First-principles data

PBEsol ΔSCF on r2SCAN+rVV10 geometries run on hydroxylated anatase TiO2(001), with 4.7 terminal OH per nm², I atom (in H2ISi; bonded to Si; accepting 2 H bonds from O) of reacted SiH2I2 (split into H2ISi (on O) and I (on Ti)), coverage 0.78 per nm² (remark: its lab check passed, but had no case like this; the real surface's full reconstruction is left out; other products may be lower) finished: binding energy Eb of the iodine 3d5/2 level with respect to the vacuum level of the surface without adsorbates (calibrated to one measured line) = 625.39 eV